rock-salt hafnium nitride was studied in GGA-PBE, where its B0 equals 272 GPa. When it is measured, the bulk modulus is 306 GPa (rock salt, from single-crystal elastic constants).

Within AM05, tetragonal CrRb3Br6 (I4/mmm, no. 139) (pressurized to 4 GPa) is found to have a magnetization M of 0.30 Bohr magnetons per atom.

tetragonal Ti2NaLaO6 (P4/mmm, no. 123) was studied in GGA-PBE, where its B0 equals 178 GPa.

Within GGA-PBEsol, rhombohedral Fe2LaBaO6 (R32, no. 155) is found to have a density of states within about 0.2 eV of the Fermi energy of 0.345 states/eV per atom, a near-EF spin polarization of -45.80 % and a maximum atom-resolved spin moment of 2.778 Bohr magnetons.

layered perovskite rubidium lanthanum tantalate (under biaxial strain of +2% in the (110) plane) was studied in PET-OMAD-S (machine-learned potential), where its strain-induced change in total energy equals 4.865 meV/atom and its ⟨σ∥⟩ (tension positive) equals 2.454 GPa.

Hf2HF (P-4m2) (at 6 GPa) was studied in GGA-PBE, where its density of states within about 0.2 eV of the Fermi energy equals 0.477 states/eV per atom and its mean Fermi velocity ⟨vF⟩ equals 3.576 10⁵ m/s.

hexagonal VNbTaN3 (P-6, no. 174) (under biaxial strain of -4.5% in the (0001) plane) was studied in GGA-PBE, where its lattice strain perpendicular to the (0001) planes equals 2.520 %.

Within GGA-PBEsol, monoclinic Ni2TiCoGe4 (Pm, no. 6) is found to have a formation enthalpy of -0.31 eV per atom.